| Formula | Case | Theory | Remark | Result |
|---|---|---|---|---|
| (101) surface of α-cristobalite SiO2 with a single-silanol density of 4.9 nm⁻² | surface O atom (bonded to Si, and to Sn of the adsorbate; 0.1 Å above the adsorbate-free surface's top heavy atom) beside the adsorbed product of the step O-H* + Sn(NMe2)4 → O-Sn(NMe2)3* + HNMe2, areal coverage of 0.61 per square nanometer | r2SCAN on r2SCAN+rVV10 geometries | the product may have lower forms | ground-state partial charge on O from Bader analysis -1.46 e; q_Bader(O) with the core hole (hole charge included) -0.83 e |
| dissociation of adsorbed HCOOH into adsorbed CHOH and O on CO-precovered Ru(0001) (9.8 CO per nm²) | surface cell area 1.02 nm² | r2SCAN+rVV10//rev-vdW-DF2 | the same calculation in rev-vdW-DF2 missed its lab check on clean surfaces' barriers; any barrier to entering the layer is left out | Ea,app (from the gas-phase reactant) 0.09 eV |
| free-standing (011) slab of antipolar orthorhombic (Pbca) ZrO2 with 8 cation layers | indexed with a = 10.1 Å, b = 5.3 Å, c = 5.1 Å, coverage of 3 H2O per 74 Å² on each surface | r2SCAN on r2SCAN+rVV10 geometries | not checked against measurements; sensitive to the arrangement of H | absolute difference in E_vac between the top and bottom surfaces 0.03 eV |
| gaseous Al(allyl)3 | name: tris(allyl)aluminium | ωB97X-D3(BJ) | - | Hirshfeld charge of the aluminum atom 0.47 e; least positive Hirshfeld charge on one allyl ligand -0.20 e; most positive Hirshfeld charge on one allyl ligand -0.08 e |